Crystal	Space group	Case	Method	Remark	Result
Ta8Au(001) slab	I4/mmm, No. 139	film thickness 6.8 Å	mTASK	-	vacuum work function 3.27 eV
perovskite strontium hafnium sulfide(100) slab	-	film thickness 14.1 Å	HISS+SOC	-	E_vac − E_CBM 4.08 eV
Pb3SeTe2(010) slab	C2/c, No. 15	film thickness 6.7 Å	mBEEF	doubtful: it includes the strain energy of another functional's geometry	specific surface energy 0.46 J m-2
BaRh4O8	R-3m, No. 166	Se substitutional on O (Se_O) (site 1 of 2), sublattice concentration 1/16	DFT-HSE06	-	calculated maximum bandgap in the neighbourhood of the Fermi energy 1.808 eV; calculated electronic gap between occupied and empty levels 0.065 eV
Au2In3(0001) slab	P63/mmc, No. 194	film thickness 6.6 Å	vdW-DF	doubtful: it includes the strain energy of another functional's geometry	specific surface energy 0.51 J m-2
HfZrTiPdNi3As4	P1, No. 1	neutral As self-interstitial (As_i), pure-element reservoirs, 33-atom supercell	DFT-HSE06	doubtful: it includes the strain energy of another functional's geometry	formation energy E_f 1.95 eV
CaPdCd	Pnma, No. 62	-	OFR2	-	DOS within ~0.4 eV of E_F 0.416 states/eV per atom
ZrNi2Si2	P4/nmm, No. 129	-	PET-OMat-S (machine-learned potential)	-	formation energy -0.81 eV/atom
Zr2CoGe	P21/m	(001) surface, 20.6 Å film	PET-OMat-S (machine-learned potential)	-	specific surface energy 1.51 J m-2
Cu3Au-type Mn3Sb(111) slab	-	film thickness 4.3 Å	DFT-PBEsol	-	DOS within ~0.2 eV of E_F 1.291 states/eV per atom; spin polarization near E_F -6.07 %; maximum atom-resolved spin moment 2.106 Bohr magnetons
SrCuGe(001) slab	P213, No. 198	film thickness 9.7 Å	DFT-PBEsol	-	calculated E_g 0.00 eV
RuBiSb(100) slab	P21/c, No. 14	film thickness 11.4 Å	DFT-r2SCAN	-	specific surface energy 0.93 J m-2
HfPdAgAl(110) slab	F-43m, No. 216	film thickness 9.1 Å	DFT-HSE06	-	vacuum work function 4.05 eV
α-VIr	Cmmm	(100) surface, 11.5 Å film	PET-OMat-S (machine-learned potential)	-	specific surface energy 2.88 J m-2
Nb8Au(100) slab	I4/mmm, No. 139	film thickness 19.3 Å	optB88-vdW	doubtful: it includes the strain energy of another functional's geometry	specific surface energy 2.87 J m-2
Nb2V3Rh	P63/mmc, No. 194	Mo substitutional on vanadium (Mo_V), x_Mo = 16.7%	MS-PBEl	-	DOS within ~0.4 eV of E_F 1.028 states/eV per atom
CoNi2Al2	-	film with its surfaces parallel to the (001) planes, about 7 Å thick, orientation given in the ordered crystal's axes, with silver in place of the outermost nickel	BLYP	-	calculated E_g 0.00 eV
delafossite CuInO2	R-3m	Nb substituting for In, 14.3% Nb	PBEsol+DMFT	-	long-time d-shell moment in the paramagnet (maximum over sites) 1.643 Bohr magnetons; largest instantaneous d-shell moment m_inst 2.001 Bohr magnetons
SrMgIrO6	P312, No. 149	-	vdW-DF3-opt1	-	DOS within ~0.4 eV of E_F 0.542 states/eV per atom
Ta2WVS8	P3m1, No. 156	Sb substitutional on S (Sb_S) (site 6 of 8), sublattice concentration 1/24	rVV10	-	DOS within ~0.4 eV of E_F 0.594 states/eV per atom; spin polarization near E_F -8.06 %; net spin magnetization integrated over the cell 2.969 Bohr magnetons; maximum atom-resolved spin moment 0.879 Bohr magnetons
Hf5Nb4C6	P1, No. 1	-	DFT-r2SCAN	doubtful: it includes the strain energy of another functional's geometry	formation energy referenced to the R-3m phases of Hf3C2 and Nb3C2 -21.37 meV/atom
CsRbS2	Imm2, No. 44	neutral Rb-site vacancy (V_Rb), 32-site supercell	r2SCAN+rVV10	doubtful: the moment doesn't fit the electron count, so bands are partly filled on this k-mesh	net spin magnetization integrated over the cell 0.822 Bohr magnetons; maximum atom-resolved spin moment 0.068 Bohr magnetons
Ni2TeSe3	R-3m	sheet, 1 layer	r2SCAN+D3(BJ)	doubtful	DOS within ~0.2 eV of E_F 0.448 states/eV per atom
TaWCo4(10-10) slab	P63mc, No. 186	film thickness 8.1 Å	DFT-r2SCAN	-	DOS within ~0.2 eV of E_F 1.339 states/eV per atom